Calculated properties

compound	case	theory	remark	result
amorphous phase of In-Ga-Zn-O with 3:1:1 cation stoichiometry	O atom (bonded to 3 In and 1 Zn; 3.37 Å from the defect) at an O vacancy (charge 0; the missing O was bonded to 3 In and 1 Zn; nearest metals In at 2.0 Å, In at 2.1 Å, Zn at 2.5 Å, In at 2.7 Å and Zn at 2.9 Å)	LAK on r²SCAN geometries	such values missed their lab check; a learned potential made the glass; it may ionize in a larger cell; the sign means little, as η is near 1	¹⁷O QCC (C_Q) 1.27 MHz
amorphous In-Zn oxide (In:Zn = 2:1)	O atom (bonded to 3 In; 3.65 Å from the defect) at an O vacancy holding one H (charge -1; as H on metal; the missing O was bonded to 3 In and 1 Zn; nearest metals In at 1.9 Å, In at 2.1 Å, In at 2.6 Å, Zn at 2.7 Å and In at 2.9 Å)	r2SCAN	such values missed their lab check; a learned potential made the glass; it may ionize in a larger cell; metals trap two of the electrons, and in HSE06 such forms are almost never as stable as charge +1	¹⁷O QCC (C_Q) 4.68 MHz; quadrupolar asymmetry parameter ηQ 0.27
amorphous InGaO_x (In/Ga = 2/1)	O atom (bonded to 2 In and 1 Ga; 3.71 Å from the defect) at interstitial H (charge -1; as H on metal; nearest metals In at 1.9 Å, In at 1.9 Å, Ga at 2.3 Å, In at 3.2 Å and Ga at 3.3 Å)	r2SCAN	such values missed their lab check; a learned potential made the glass; usually not the lowest form at this charge	¹⁷O QCC (C_Q) 4.38 MHz; quadrupolar asymmetry parameter ηQ 0.49
amorphous InGaO_x (In/Ga = 1/2)	O atom (bonded to 2 In and 1 Ga; 2.39 Å from the defect) at interstitial H (charge -1; as H on metal; nearest metals Ga at 1.5 Å, Ga at 1.9 Å, Ga at 2.8 Å, In at 3.0 Å and Ga at 3.1 Å)	HSE06 on r²SCAN geometries	such values missed their lab check; a learned potential made the glass; usually not the lowest form at this charge	¹⁷O QCC (C_Q) 5.54 MHz
amorphous In-Ga-Zn oxide (In:Ga:Zn = 2:3:1)	O atom (bonded to 2 In and 2 Zn; 3.19 Å from the defect) at an O vacancy holding one H (charge +1; as H on metal; the missing O was bonded to 1 In, 2 Ga and 1 Zn; nearest metals Ga at 1.8 Å, Zn at 2.2 Å, In at 2.4 Å, Ga at 3.1 Å and Zn at 3.5 Å)	r2SCAN	such values missed their lab check; a learned potential made the glass; includes a lasting rearrangement of the glass	¹⁷O QCC (C_Q) -3.35 MHz; quadrupolar asymmetry parameter ηQ 0.89
amorphous GaZnO_x (Ga/Zn = 5/1)	O atom (bonded to 3 Ga; 2.19 Å from the defect) at an O vacancy (charge +2; the missing O was bonded to 2 Ga and 1 Zn; nearest metals Zn at 2.2 Å, Ga at 2.4 Å, Ga at 2.9 Å, Zn at 3.3 Å and Ga at 3.3 Å)	HSE06 on r²SCAN geometries	such values missed their lab check; a learned potential made the glass; includes a lasting rearrangement of the glass	¹⁷O QCC (C_Q) 4.23 MHz
non-crystalline In2O3	O atom (bonded to 4 In; 3.21 Å from the defect) at an O vacancy holding one H (charge +1; as H on metal; the missing O was bonded to 4 In; nearest metals In at 2.3 Å, In at 2.4 Å, In at 2.5 Å, In at 2.6 Å and In at 3.5 Å)	r2SCAN	such values missed their lab check; a learned potential made the glass	¹⁷O QCC (C_Q) 2.18 MHz; quadrupolar asymmetry parameter ηQ 0.37
amorphous InZnO_x (In/Zn = 5/1)	O atom (bonded to 3 In and 1 Zn; 3.11 Å from the defect) at an O vacancy (charge +2; the missing O was bonded to 3 In; nearest metals In at 2.5 Å, In at 2.6 Å, In at 2.6 Å, In at 3.4 Å and In at 3.4 Å)	HSE06 on r²SCAN geometries	such values missed their lab check; a learned potential made the glass	¹⁷O QCC (C_Q) 3.37 MHz
amorphous InZnO_x (In/Zn = 1/1)	O atom (bonded to 2 In and 2 Zn; 3.02 Å from the defect) at an O vacancy with one H 4.6 Å away (charge -1; as H on metal; the missing O was bonded to 3 In and 1 Zn; the metals nearest to the vacant site are In at 1.7 Å, In at 2.3 Å, In at 2.5 Å, In at 2.5 Å and Zn at 3.5 Å)	HSE06 on r²SCAN geometries	such values missed their lab check; a learned potential made the glass; it may ionize in a larger cell; metals trap two of the electrons, and in HSE06 such forms are almost never as stable as charge +1	¹⁷O QCC (C_Q) 6.77 MHz
amorphous InZnO_x (In/Zn = 1/5)	O atom (neighbours Zn at 1.89 Å (which has 4 O), Zn at 1.96 Å (4 O), Zn at 2.07 Å (5 O), In at 2.24 Å (6 O); 3.65 Å from the defect) at an O vacancy holding one H (charge -1; as H on metal; the missing O was bonded to 2 In and 2 Zn; nearest metals Zn at 1.8 Å, In at 2.3 Å, In at 2.4 Å, Zn at 2.7 Å and Zn at 3.6 Å)	r2SCAN	such values missed their lab check; a learned potential made the glass; it may ionize in a larger cell; metals trap two of the electrons, and in HSE06 such forms are almost never as stable as charge +1	¹⁷O QCC (C_Q) -2.84 MHz; quadrupolar asymmetry parameter ηQ 0.52
amorphous phase of In-Ga-Zn-O with 1:3:6 cation stoichiometry	O atom (bonded to 1 Ga and 2 Zn at 1.77 to 1.93 Å), melt-quench model no. 6, without defects	LAK on r²SCAN geometries	such values missed their lab check; a learned potential made the glass	¹⁷O QCC (C_Q) 4.21 MHz
amorphous InGaO_x (In/Ga = 3/1)	O atom (bonded to 4 In; 2.89 Å from the defect) at interstitial H (charge -1; as H on metal; nearest metals In at 1.8 Å, In at 2.0 Å, Ga at 2.9 Å, In at 3.1 Å and In at 3.3 Å)	HSE06 on r²SCAN geometries	such values missed their lab check; a learned potential made the glass; usually not the lowest form at this charge; the sign means little, as η is near 1	¹⁷O QCC (C_Q) -1.66 MHz